Simulation summary

Formula & Symmetry & Case & Method & Electron affinity [eV] \\
\hline
La$_{3}$Au$_{3}$Bi$_{4}$ & I$\bar{4}$3d & (1 0 0) surface, LaAu-terminated, with 2 Bi beneath, from the bulk band edges & r²SCAN+rVV10 & 3.62 \\